First-principles data

r²SCAN+rVV10 predicts that Pca2₁ ZrO2 with 12.5% Ce on the cation sites ((001)-oriented film at +2% biaxial strain, single Zr28Ce4O64 special quasirandom structure) (remark: not checked against measurements) has a one third of the trace of the static dielectric tensor at fixed strain of 30.6, an out-of-plane static dielectric constant at fixed strain of 33.6, a one third of the trace of the optical dielectric tensor of 5.31, a low-frequency dielectric constant along [100], the long axis, at constant strain of 24.5, a static dielectric constant along b at fixed strain of 33.7 and a static k value along the polar c axis at fixed strain of 33.6.